SrCo2PtO6 (C2/m), temperature: 300 | Boltzmann equation in PET-OMat, on a structure that the potential relaxed and DFT didn't | relative coherence contribution to the lattice thermal conductivity at 300 K (BTE, machine-learned potential): 1 % | τ_4ph⁻¹/τ_tot⁻¹ for heat-carrying phonons at T = 300 K (machine-learned potential, Boltzmann equation): 4 % | phonon mean free path at 50% cumulative lattice thermal conductivity at 300 K (BTE, machine-learning potential): 28.0 nm
AgTa(BO3)2 (R-3), temperature: 300 | Boltzmann equation in PET-MAD, on a structure that the potential relaxed and DFT didn't | relative coherence contribution to the lattice thermal conductivity at 300 K (BTE, machine-learned potential): 6 % | τ_4ph⁻¹/τ_tot⁻¹ for heat-carrying phonons at T = 300 K (machine-learned potential, Boltzmann equation): 16 % | phonon mean free path at 50% cumulative lattice thermal conductivity at 300 K (BTE, machine-learning potential): 10.4 nm
PtSe (P42/mmc), temperature: 300 | Boltzmann equation in PET-MAD, on a structure that the potential relaxed and DFT didn't | relative coherence contribution to the lattice thermal conductivity at 300 K (BTE, machine-learned potential): 0.0 % | τ_4ph⁻¹/τ_tot⁻¹ for heat-carrying phonons at T = 300 K (machine-learned potential, Boltzmann equation): 7 % | phonon mean free path at 50% cumulative lattice thermal conductivity at 300 K (BTE, machine-learning potential): 164.2 nm
ZnS (P42/mnm), temperature: 300 | Boltzmann equation in PET-MAD, on a structure that the potential relaxed and DFT didn't | relative coherence contribution to the lattice thermal conductivity at 300 K (BTE, machine-learned potential): 1 % | τ_4ph⁻¹/τ_tot⁻¹ for heat-carrying phonons at T = 300 K (machine-learned potential, Boltzmann equation): 14 % | phonon mean free path at 50% cumulative lattice thermal conductivity at 300 K (BTE, machine-learning potential): 147.0 nm
BaPr2Zn4S8 (P2/m), temperature: 300 | Boltzmann equation in PET-OMat, on a structure that the potential relaxed and DFT didn't | relative coherence contribution to the lattice thermal conductivity at 300 K (BTE, machine-learned potential): 13 % | τ_4ph⁻¹/τ_tot⁻¹ for heat-carrying phonons at T = 300 K (machine-learned potential, Boltzmann equation): 9 % | phonon mean free path at 50% cumulative lattice thermal conductivity at 300 K (BTE, machine-learning potential): 15.5 nm
IrSbSe (Pmn21), temperature: 300 | Boltzmann equation in PET-MAD, on a structure that the potential relaxed and DFT didn't | relative coherence contribution to the lattice thermal conductivity at 300 K (BTE, machine-learned potential): 0.0 % | τ_4ph⁻¹/τ_tot⁻¹ for heat-carrying phonons at T = 300 K (machine-learned potential, Boltzmann equation): 2 % | phonon mean free path at 50% cumulative lattice thermal conductivity at 300 K (BTE, machine-learning potential): 112.2 nm
Cs2CuInP2 (Ibam), temperature: 300 | Boltzmann equation in PET-MAD, on a structure that the potential relaxed and DFT didn't | relative coherence contribution to the lattice thermal conductivity at 300 K (BTE, machine-learned potential): 14 % | τ_4ph⁻¹/τ_tot⁻¹ for heat-carrying phonons at T = 300 K (machine-learned potential, Boltzmann equation): 15 % | phonon mean free path at 50% cumulative lattice thermal conductivity at 300 K (BTE, machine-learning potential): 8.6 nm
BaHgTe2 (Pnma), temperature: 300 | Boltzmann equation in PET-MAD, on a structure that the potential relaxed and DFT didn't | relative coherence contribution to the lattice thermal conductivity at 300 K (BTE, machine-learned potential): 14 % | τ_4ph⁻¹/τ_tot⁻¹ for heat-carrying phonons at T = 300 K (machine-learned potential, Boltzmann equation): 12 % | phonon mean free path at 50% cumulative lattice thermal conductivity at 300 K (BTE, machine-learning potential): 8.5 nm
YBO3 (C2/c), temperature: 300, grain: 20 | Boltzmann equation in PET-MAD, on a structure that the potential relaxed and DFT didn't | relative coherence contribution to the lattice thermal conductivity at 300 K (BTE, machine-learned potential): 7 % | τ_4ph⁻¹/τ_tot⁻¹ for heat-carrying phonons at T = 300 K (machine-learned potential, Boltzmann equation): 3 % | phonon mean free path at 50% cumulative lattice thermal conductivity at 300 K (BTE, machine-learning potential): 51.5 nm | κ_l,avg (grain size 20 nm, 300 K, MLIP-BTE): 2.38 W/m-K
Li2PdO2 (Immm), temperature: 300 | Boltzmann equation in PET-MAD, on a structure that the potential relaxed and DFT didn't | relative coherence contribution to the lattice thermal conductivity at 300 K (BTE, machine-learned potential): 1 % | τ_4ph⁻¹/τ_tot⁻¹ for heat-carrying phonons at T = 300 K (machine-learned potential, Boltzmann equation): 9 % | phonon mean free path at 50% cumulative lattice thermal conductivity at 300 K (BTE, machine-learning potential): 30.4 nm
LaNbO4 (C2/c), temperature: 300 | Boltzmann equation in PET-MAD, on a structure that the potential relaxed and DFT didn't | relative coherence contribution to the lattice thermal conductivity at 300 K (BTE, machine-learned potential): 13 % | τ_4ph⁻¹/τ_tot⁻¹ for heat-carrying phonons at T = 300 K (machine-learned potential, Boltzmann equation): 14 % | phonon mean free path at 50% cumulative lattice thermal conductivity at 300 K (BTE, machine-learning potential): 7.5 nm
SrHgSn2O6 (Pmc21), temperature: 300 | Boltzmann equation in PET-MAD, on a structure that the potential relaxed and DFT didn't | relative coherence contribution to the lattice thermal conductivity at 300 K (BTE, machine-learned potential): 20 % | τ_4ph⁻¹/τ_tot⁻¹ for heat-carrying phonons at T = 300 K (machine-learned potential, Boltzmann equation): 9 % | phonon mean free path at 50% cumulative lattice thermal conductivity at 300 K (BTE, machine-learning potential): 7.7 nm
NbBO4 (I41/amd), temperature: 300 | Boltzmann equation in PET-MAD, on a structure that the potential relaxed and DFT didn't | relative coherence contribution to the lattice thermal conductivity at 300 K (BTE, machine-learned potential): 2 % | τ_4ph⁻¹/τ_tot⁻¹ for heat-carrying phonons at T = 300 K (machine-learned potential, Boltzmann equation): 3 % | phonon mean free path at 50% cumulative lattice thermal conductivity at 300 K (BTE, machine-learning potential): 97.3 nm
K2PtAs2 (Cmcm), temperature: 300 | Boltzmann equation in PET-OMAD, on a structure that the potential relaxed and DFT didn't | relative coherence contribution to the lattice thermal conductivity at 300 K (BTE, machine-learned potential): 15 % | τ_4ph⁻¹/τ_tot⁻¹ for heat-carrying phonons at T = 300 K (machine-learned potential, Boltzmann equation): 11 % | phonon mean free path at 50% cumulative lattice thermal conductivity at 300 K (BTE, machine-learning potential): 9.3 nm
La2PtGeI2 (P3m1), temperature: 300 | Boltzmann equation in PET-MAD, on a structure that the potential relaxed and DFT didn't | relative coherence contribution to the lattice thermal conductivity at 300 K (BTE, machine-learned potential): 2 % | τ_4ph⁻¹/τ_tot⁻¹ for heat-carrying phonons at T = 300 K (machine-learned potential, Boltzmann equation): 7 % | phonon mean free path at 50% cumulative lattice thermal conductivity at 300 K (BTE, machine-learning potential): 37.0 nm
Li2CrO4 (I-4), temperature: 300 | Boltzmann equation in PET-MAD, on a structure that the potential relaxed and DFT didn't | relative coherence contribution to the lattice thermal conductivity at 300 K (BTE, machine-learned potential): 6 % | τ_4ph⁻¹/τ_tot⁻¹ for heat-carrying phonons at T = 300 K (machine-learned potential, Boltzmann equation): 16 % | phonon mean free path at 50% cumulative lattice thermal conductivity at 300 K (BTE, machine-learning potential): 17.3 nm
ScSbO4 (P2/c), temperature: 300 | Boltzmann equation in PET-MAD, on a structure that the potential relaxed and DFT didn't | relative coherence contribution to the lattice thermal conductivity at 300 K (BTE, machine-learned potential): 2 % | τ_4ph⁻¹/τ_tot⁻¹ for heat-carrying phonons at T = 300 K (machine-learned potential, Boltzmann equation): 2 % | phonon mean free path at 50% cumulative lattice thermal conductivity at 300 K (BTE, machine-learning potential): 50.1 nm
V2O5 (P4/n), temperature: 300 | Boltzmann equation in PET-MAD, on a structure that the potential relaxed and DFT didn't | relative coherence contribution to the lattice thermal conductivity at 300 K (BTE, machine-learned potential): 14 % | τ_4ph⁻¹/τ_tot⁻¹ for heat-carrying phonons at T = 300 K (machine-learned potential, Boltzmann equation): 12 % | phonon mean free path at 50% cumulative lattice thermal conductivity at 300 K (BTE, machine-learning potential): 16.3 nm
rutile SnO2 (P42/mnm), temperature: 300 | Boltzmann equation in PET-MAD, on a structure that the potential relaxed and DFT didn't | relative coherence contribution to the lattice thermal conductivity at 300 K (BTE, machine-learned potential): 0.0 % | τ_4ph⁻¹/τ_tot⁻¹ for heat-carrying phonons at T = 300 K (machine-learned potential, Boltzmann equation): 4 % | phonon mean free path at 50% cumulative lattice thermal conductivity at 300 K (BTE, machine-learning potential): 67.5 nm
PbGa2O4 (Ama2), temperature: 300 | Boltzmann equation in PET-MAD, on a structure that the potential relaxed and DFT didn't | relative coherence contribution to the lattice thermal conductivity at 300 K (BTE, machine-learned potential): 22 % | τ_4ph⁻¹/τ_tot⁻¹ for heat-carrying phonons at T = 300 K (machine-learned potential, Boltzmann equation): 27 % | phonon mean free path at 50% cumulative lattice thermal conductivity at 300 K (BTE, machine-learning potential): 5.5 nm
In7GeIrO7 (R3m), temperature: 300 | Boltzmann equation in PET-MAD, on a structure that the potential relaxed and DFT didn't | relative coherence contribution to the lattice thermal conductivity at 300 K (BTE, machine-learned potential): 5 % | τ_4ph⁻¹/τ_tot⁻¹ for heat-carrying phonons at T = 300 K (machine-learned potential, Boltzmann equation): 10 % | phonon mean free path at 50% cumulative lattice thermal conductivity at 300 K (BTE, machine-learning potential): 88.7 nm
Li3VO4 (P-43m), temperature: 300 | Boltzmann equation in PET-MAD, on a structure that the potential relaxed and DFT didn't | relative coherence contribution to the lattice thermal conductivity at 300 K (BTE, machine-learned potential): 2 % | τ_4ph⁻¹/τ_tot⁻¹ for heat-carrying phonons at T = 300 K (machine-learned potential, Boltzmann equation): 6 % | phonon mean free path at 50% cumulative lattice thermal conductivity at 300 K (BTE, machine-learning potential): 35.1 nm
Y2ZnP2S (R3m), temperature: 300 | Boltzmann equation in PET-MAD, on a structure that the potential relaxed and DFT didn't | relative coherence contribution to the lattice thermal conductivity at 300 K (BTE, machine-learned potential): 2 % | τ_4ph⁻¹/τ_tot⁻¹ for heat-carrying phonons at T = 300 K (machine-learned potential, Boltzmann equation): 5 % | phonon mean free path at 50% cumulative lattice thermal conductivity at 300 K (BTE, machine-learning potential): 73.6 nm
MgCdC2O6 (P-1), temperature: 300 | Boltzmann equation in PET-MAD, on a structure that the potential relaxed and DFT didn't | relative coherence contribution to the lattice thermal conductivity at 300 K (BTE, machine-learned potential): 15 % | τ_4ph⁻¹/τ_tot⁻¹ for heat-carrying phonons at T = 300 K (machine-learned potential, Boltzmann equation): 8 % | phonon mean free path at 50% cumulative lattice thermal conductivity at 300 K (BTE, machine-learning potential): 20.7 nm